Calculated properties

At the r²SCAN+D3(BJ) level, a Si dopant on a Se site (SiSe) (site 1 of 2) in tantalum diselenide (space group Cm) (1-in-24 replacement) shows an a-axis length of 6.004 angstrom, a unit-cell parameter b of 3.472 angstrom, a length of lattice vector c of 6.717 angstrom, an average distance from the dopant site to its 3 nearest neighbors of 2.505 angstrom and a volume change per atom of 0.905 %.
According to SOGGA, the (100) facet of Ba₂Sr₂Ca₃ (space group P1̄) (film thickness 7.7 Å) (remark: doubtful: it includes the strain energy of another functional's geometry) has a surface energy γ of 0.51 J/m^2.
At the r²SCAN level, the (001) surface of IrAsTe (space group P213) (9.2 Å film) shows an ionisation energy of 4.95 eV.
According to r²SCAN, Fe₂Pd₆Cu (space group Fmmm) has an incompressibility of 177 GPa.
According to PET-MAD-S 1.6 (machine-learned potential), HgPb₂Br₄ (space group C2/m) (remark: without LO-TO splitting) has a highest Γ-point phonon frequency of 129 cm-1.
According to HSE, an Au dopant on a Nb site (AuNb) in NbCo₂ (space group Fd3̄m) (1-in-8 replacement) (remark: doubtful: the cells may be in different spin or electronic states, so their differences needn't come from the stated change) has a density of states within about 0.4 eV of the Fermi energy of 0.458 states/eV per atom and a total spin moment m_s of the cell of 34.4 μB.
At the MACE-MPA-0 (machine-learned potential) level, a vanadium dopant on a Mn site in CrMnAs (space group P4/nmm) (1-in-8 replacement) shows a substitutional energy of -0.28 eV.
At the HSE level, the (101̄0) facet of Hf₃Ir₃GaGe₂ (space group P6̄2m) (film thickness 11.3 Å) shows a calculated band gap of 0.00 eV.